With r²SCAN, we obtain for the second structural variant of the Σ17(530) grain boundary in copper a γGB of 1.31 J m⁻², a grain boundary excess volume of 0.423 Å and an area-specific resistance of 0.208 fΩ m².

With r²SCAN (CP2K, on a learned potential's structure, mesh ang: 28, transmission mesh ang: 130), we obtain for the Ru bicrystal boundary on (10-15) an area-specific resistance of 0.699 fΩ m².

With HSE06 (VASP, free layers: 2, layers: 4), we obtain for oxygen adsorbed on Pt(111) strained by +1% an O adsorption energy at 1/4 ML coverage of -1.48 eV and a work function shift at 1/4 ML coverage of 0.32 eV.

Calculations on the Ru (11-24) grain boundary with S at interstitial site 2 with r²SCAN (VASP, on a learned potential's structure, cutoff ev: 450, mesh ang: 32, semicore: True) yield a segregation energy per defect of -1.97 eV and a γGB of 0.98 J m⁻².

Calculations on P for Si in plane 5 (site 1, with 4 Si as neighbours) at a contact of amorphous Ti0.33Si0.67 on Si, sample 1 with r²SCAN (VASP, relaxed) yield an E_seg relative to the bulk of -0.35 eV, an electron SBH shift of -0.998 eV and a change in volume relative to the undoped structure of -0.693 Å3.

Calculations on the Si diffusion step along Si⁰–Si²⁺–O in SiO2/Si(110) interface model H (entry 9, d(Si–Si) = 2.36 Å, ∠Si–O–Si = 122°) with HSE06 (CP2K, on relaxed structures, arrangements: 3) yield a formation energy referenced to the atom in crystalline Si of 2.92 eV.

With HSE, we obtain for the P diffusion hop via O-Ge-O, with Ge on the Si⁴⁺ site, in SiO2/Si(001) interface model A (around site 32, ∠Si-O-Si = 167° and 165°) a net energy change on hopping of -0.250 eV and an energy barrier for the hop of 0.6 eV.

Calculations on a Σ19(116) grain boundary in Mo with LDA (CP2K, unrelaxed, basis: double-ζ polarised, grid ry: 600, mesh ang: 28, reach ang: 12, transmission mesh ang: 130) yield an area-specific resistance of 0.847 fΩ m².